According to SCAN+rVV10, the (110) surface of LaPt3Al2 (space group Cmcm) (19.0 Å film) has a calculated bandgap of 0.00 eV.
According to HSE12s, the (100) tetragonal K2NaNbO4 surface (space group I-4) (t_film = 14.3 Å) has a calculated bandgap of 4.87 eV.
According to DFT-HSE06, orthorhombic CsPbBr3 (space group Cmcm) has a calculated bandgap of 3.58 eV.
According to SCAN+rVV10, monoclinic FePt5 (space group C2/m) has a calculated bandgap of 0.00 eV.
According to HISS, GaAl3P3Bi (space group R3m) has a calculated bandgap of 1.08 eV.
According to HSEsol, the (101) tetragonal WRh3Al2 surface (space group P4/mmm) (t_film = 11.0 Å) has a calculated bandgap of 0.00 eV.
At the DFT-HSE06 level, CdMg2S2Se (space group Cm) shows a calculated bandgap of 2.55 eV.
According to DFT-r2SCAN, La4OsRhFe2Si8 (space group Cm) has a calculated bandgap of 0.00 eV.